an O vacancy with added 2 H near the interface of amorphous SiO2 on amorphous InGaZnO4 (model 2), 3.2 Å into the amorphous InGaZnO4 from interface 1
functional: DFT-HSE06
remark: one site in one model; a nearby site is lower; a lower state of another sort isn't counted; a lower structure may be missing; the passivant doesn't stay bonded at the defect; not checked against measurements
binding energy (positive if bound) relative to 2 free H atoms (charge +2 before and after): 6.16 eV